Computed values

substrate-free HfO2 film with a thickness of 5 cation layers, cut parallel to the (111) plane of the polar Pca21 crystal, [001] polar axis, nitrogen replacing surface oxygen, 1 × (2 N for 3 O) per face per 45 Å² by r2SCAN+rVV10 (remark: the same calculation in HSE06 missed its lab check; the k-mesh can miss a band edge) -> ionization energy (IE) from the bulk VBM at the face with positive polarization charge 5.86 eV
reaction AlH(CH3)2* → Al(CH3)2* + H* on Al-terminated θ-CuAl2(001) precovered with 2.2 Me-amd per nm², 1.83 nm² cell, Me-amd: N,N'-dimethylacetamidinate by optB88-vdW//rev-vdW-DF2 (remark: the same calculation in rev-vdW-DF2 missed its lab check on clean surfaces' barriers; the layer has a lower arrangement that the search missed; the clean surface's cell may differ in width) -> ΔEa,app (covered − clean), with gas-phase reference states -0.45 eV
amorphous Al2O3 at zero adsorbate coverage, reaction AlCl3* + NH3(g) → AlCl3(NH3)* at a top Al atom (originally bonded to 3 O), cell area 1.11 nm² by r2SCAN+rVV10 (remark: not checked against measurements; a state may be metastable; one patch of a glass that a learned potential made) -> reaction energy of ligand uptake -0.96 eV
amorphous In-Ga-Zn oxide (In:Ga:Zn = 1:4:1), O atom (bonded to 3 Ga; 3.88 Å from the defect) at an O vacancy holding two H (charge 0; as two H on metals; the missing O was bonded to 1 In, 1 Ga and 1 Zn; nearest metals Ga at 1.7 Å, Zn at 2.1 Å, In at 2.3 Å, Ga at 3.3 Å and Ga at 3.7 Å) by DFT-r2SCAN (remark: not checked against measurements; a learned potential made the glass; with the core hole its sign may differ) -> O 1s binding energy shift in the initial-state approximation, relative to the O mean in the pristine film -0.77 eV, initial-state chemical shift of the O 1s XPS binding energy from the same atom's defect-free value -0.02 eV
gaseous IrI(CO)3, name: tricarbonyliodoiridium by G0W0@ωB97X-D3(BJ)//ωB97X-D3(BJ) (remark: not checked against measurements) -> binding energy of occupied level 1, counted from the highest, with levels of like energy grouped 8.8 eV, binding energy of occupied level 2, counted from the highest, with levels of like energy grouped 9.0 eV, binding energy of occupied level 3, counted from the highest, with levels of like energy grouped 9.0 eV, binding energy of occupied level 4, counted from the highest, with levels of like energy grouped 10.3 eV, binding energy of occupied level 5, counted from the highest, with levels of like energy grouped 10.5 eV, binding energy of occupied level 6, counted from the highest, with levels of like energy grouped 10.7 eV
diamond cubic Si (space group Fd-3m), Sn on Si's site next to interstitial Cu, net spin 0 μB at charge +1 and 1 μB at charge 0 by DFT-HSE06 (remark: depends on the cell's size; such values missed their lab check) -> FWHM at 0 K of the luminescence from electron capture by a centre of charge +1 0.04 eV, photoluminescence linewidth at 0 K for recombination of a valence-band hole with the defect in charge state 0 0.04 eV
amorphous InGaZnO_x (In/Ga/Zn molar ratio 5/1/6), Zn atom (bonded to 4 O at 1.93 to 1.98 Å), non-defective cell, melt-quench realization 7 by DFT-r2SCAN (remark: such values missed their lab check; a learned potential made the glass) -> C_Q (e²qQ/h) of ⁶⁷Zn 17.2 MHz, electric field gradient asymmetry parameter 0.78
amorphous In-Ga-Zn oxide (In:Ga:Zn = 10:1:1), O atom (bonded to 3 In; to 4 In without the defect; 3.25 Å from the defect) at an O vacancy holding one H (charge -1; as H on metal; the missing O was bonded to 3 In; nearest metals In at 1.8 Å, In at 2.2 Å, In at 2.2 Å, In at 2.9 Å and In at 3.6 Å) by HSE06 on r2SCAN geometries (remark: such values missed their lab check; a learned potential made the glass; it may ionize in a larger cell; metals trap two of the electrons, and in HSE06 such forms are almost never as stable as charge +1; the sign means little, as η is near 1) -> ¹⁷O quadrupolar coupling constant C_Q -2.95 MHz